Task: estimate the r²SCAN result for RhPtAgSn (F$\bar{4}$3m).
Answer: orbital-resolved DOS at E$_{F}$ for Rh 4d (eV⁻¹ per Rh atom) 1.21, orbital-resolved DOS at E$_{F}$ for Pt 5d (eV⁻¹ per Pt atom) 0.48, orbital-resolved DOS at E$_{F}$ for Ag 4d (eV⁻¹ per Ag atom) 0.058, orbital-resolved DOS at E$_{F}$ for Sn 5s (eV⁻¹ per Sn atom) 0.049 and orbital-resolved DOS at E$_{F}$ for Sn 5p (eV⁻¹ per Sn atom) 0.44

Q: What does r²SCAN give for MgRh$_{4}$Zn$_{8}$ (I4/mmm)?
A: The orbital-resolved DOS at E$_{F}$ for Rh 4d (eV⁻¹ per Rh atom) is 0.38 and the orbital-resolved DOS at E$_{F}$ for Zn 3d (eV⁻¹ per Zn atom) is 0.010.

Task: estimate the r²SCAN result for ZnGa$_{5}$O$_{8}$ (F$\bar{4}$3m).
Answer: orbital-resolved DOS at E$_{F}$ for Zn 3d (eV⁻¹ per Zn atom) 0.00, orbital-resolved DOS at E$_{F}$ for Ga 4s (eV⁻¹ per Ga atom) 0.084, orbital-resolved DOS at E$_{F}$ for Ga 4p (eV⁻¹ per Ga atom) 0.039 and orbital-resolved DOS at E$_{F}$ for O 2p (eV⁻¹ per O atom) 0.037

Q: What does r²SCAN give for ZrPt6In (P4/mmm)?
A: The orbital-resolved DOS at E$_{F}$ for Zr 4d (eV⁻¹ per Zr atom) is 0.18, the orbital-resolved DOS at E$_{F}$ for Pt 5d (eV⁻¹ per Pt atom) is 0.54, the orbital-resolved DOS at E$_{F}$ for In 5s (eV⁻¹ per In atom) is 0.041 and the orbital-resolved DOS at E$_{F}$ for In 5p (eV⁻¹ per In atom) is 0.11.